{"compound": "cubic platinum dialuminide (PtAl2)", "space_group": "Fm-3m", "system": "isolated [100] nanowire with a diameter of 0.58 nm, made, modeled as a periodic Al6Pt3 cell of 9 atoms", "method": "RPBE on rescaled r2SCAN geometries", "density of states at the Fermi level (broadened, with the Fermi level inside its gap) [states/(eV atom)]": 0.0069}
{"compound": "interstitial H in amorphous In-Hf oxide (In:Hf = 5:1)", "system": "mean over samples, Fermi level at the conduction band minimum, against ½H2", "method": "r²SCAN", "remark": "a learned potential made the glass; not checked against measurements", "formation energy at the most stable site (charge +1) [eV]": -1.16, "formation energy at the most stable site (charge -1, counting only the hydride at -1) [eV]": 1.02}